Computed values

Formula, Symmetry, System, Functional, Result
tetragonal Y5Ir4Ni, P4/mmm, "(110) slab, film thickness 7.1 Å", PBEsol, work function Φ 3.8 eV
In2Ga3P4As, Cm, -, MS-PBEl, "calculated direct gap E_g,dir 1.109 eV"